Q: What does MACE-MPA-0 (machine-learned potential) give for MnCoPd (P3m1)?
A: The B0 is 126 GPa.

Q: What does DFT-PBEsol give for a 2D sheet of TiF₃?
A: The formation energy from the elements is -3.17 eV atom⁻¹.

Q: What does DFT-PBE give for Fe₃Ni₃Si₂ (Pmmm, #47) (-2% biaxial strain in the (100) plane)?
A: The unit-cell parameter a is 3.541 Å, the unit cell dimension b is 3.567 Å, the unit-cell edge length c is 6.971 Å, the mass density is 7.540 g/cm³, the average nearest-neighbor distance is 2.470 Å and the minimum distance from Fe to its nearest neighbors is 2.464 Å.

Task: estimate the DFT-PBEsol result for La₂NCl₃ (Ibam, #72) (+1% biaxial strain in the (001) plane).
Answer: mean atomic volume 24.0 Å3/atom

Q: What does r2SCAN+D3(BJ) give for VSn2S6 (P-3m1) (+2% biaxial strain in the (0001) plane)?
A: The calculated VBM–CBM gap is 0.00 eV.

Q: What does LDA (VWN) give for CrNi3 (R-3m) (-3.6% biaxial strain in the (0001) plane, other dimensions held)?
A: The net magnetization is 0.00 μ_B/atom.

Q: What does DFT-PBEsol give for ordered Cd₃P₁.₅As₀.₅ (R-3m, #166)?
A: The calculated VBM–CBM gap is 0.00 eV.

Q: What does DFT-PBE give for Y11Co4Bi9 (Cmmm)?
A: The formation energy from the elements is -0.49 eV atom⁻¹.

Task: estimate the B3PW91 result for Cd4SSeTe2 (Pm) (-1.5% biaxial strain in the (001) plane).
Answer: calculated minimum vertical band gap 1.222 eV

Q: What does LAK give for MgMnGe (P4/nmm) (-0.75% uniaxial strain along [001])?
A: The net magnetization is 1.10 μ_B/atom.

Q: What does DFT-PBEsol give for ordered Sr₀.₅Ca₀.₅O (R-3m, #166) (-1.2% uniaxial strain along [0001])?
A: The electron band mass is 0.53 m0.

Q: What does DFT-PBE give for ordered Hf₀.₄Ti₀.₆N (C2/m, #12) (+2.25% uniaxial strain along [001], other dimensions held)?
A: The calculated VBM–CBM gap is 0.00 eV.